Simulation summary

[DFT-PBEsol] Ga₂InN₃ (space group P3m1, no. 156): cell parameter a = 3.290 Å, c-axis lattice parameter = 8.129 Å
[DFT-PBEsol] w-BN (space group P63mc), (11-20) surface, 5.1 Å film: ionization potential (IP) = 6.62 eV
[DFT-r2SCAN] δ-MoN (space group P63mc), W substituting for Mo (site 2 of 2), 1 in 16: density of states within about 0.4 eV of the Fermi energy = 0.364 states/eV per atom
[PW91] Nb3Br8 (space group R-3m), sheet, 2 layers: CBM depth below vacuum = 4.13 eV
[DFT-PBE] orthorhombic palladium monosilicide: density of states within about 0.2 eV of the Fermi energy = 0.277 states/eV per atom
[WC] LuScSbBi (space group R3m), (11-20) surface, 8.6 Å film: density of states within about 0.2 eV of the Fermi energy = 0.326 states/eV per atom
[DFT-r2SCAN] vacancy-ordered double perovskite cesium hexabromoplatinate(IV), (1 1 0)-oriented surface, thickness t = 11.3 Å: ionization potential (IP) = 6.60 eV
[PBE+D3(BJ)] GaTeCl (space group Pnnm, no. 58) (remark: doubtful): electron effective mass = 0.27 m₀